| crystal | case | functional | remark | result |
|---|---|---|---|---|
| amorphous SiO2 with 4.1 OH groups/nm² | C atom (in C7H9O2Si; bonded to H and 2 C; one of 5 alike) of the adsorbed product of the step O-SiPh(OMe)2* + H2O → O-SiPh(OH)(OMe)* + MeOH (earlier: SiPh(OMe)3 binds at O-H and loses OMe as MeOH), at a coverage of 0.69/nm² | PBEsol ΔSCF on r2SCAN+rVV10 geometries | not checked against measurements; one small patch, and a learned potential made the glass; the surface is metastable, as it has a lower form; the product may have lower forms | core-level C 1s binding-energy shift (relative to C bonded to H and 2 C in gaseous SiPh(OMe)3, 1.39 and 1.40 Å from its heavy neighbours) -0.34 eV |
| adsorbate-free Ru (0001) facet | C atom (in C8H20N2Si; bonded to N and 3 C; C-N 1.51 Å, C-C 1.52 to 1.53 Å) of reacted SiH2(NHtBu)2 (split into C8H21N2Si (on Ru) and H (on Ru)), at a coverage of 0.63/nm² | PBEsol ΔSCF on r2SCAN+rVV10 geometries | not checked against measurements; other products may be lower | core-level C 1s binding-energy shift (relative to C bonded to N and 3 C in gaseous SiH2(NHtBu)2, after adding the adsorbate-free surface's work function) -0.29 eV |
| ZrO2(-111) (monoclinic, hydroxylated, bridging OH at 4.5 nm⁻²) | C atom (in C2H5S; bonded to 2 H, C and S) of the adsorbed product of the step OH* + EtSH → SEt* + H2O, at a coverage of 0.75/nm² | HSE06 ΔSCF on r2SCAN+rVV10 geometries | not checked against measurements; the product may have lower forms | core-level C 1s binding-energy shift (relative to C bonded to 2 H, C and S in gaseous EtSH) -2.17 eV |
| bare (0001) surface of α-Al2O3 | C atom (in C2H5; bonded to 3 H and C; one of 2 alike) of reacted AlEt3 (split into C2H5Al (on O) and 2 × C2H5 (on Al)), at a coverage of 0.73/nm² | r2SCAN ΔSCF on r2SCAN+rVV10 geometries | not checked against measurements; other products may be lower | ΔBE(C 1s) vs. C bonded to 3 H and C in AlEt3(g) -1.64 eV; initial-state part of the C 1s shift (relative to C bonded to 3 H and C in gaseous AlEt3) -0.77 eV; final-state (screening) part of the C 1s shift (relative to C bonded to 3 H and C in gaseous AlEt3) -0.87 eV |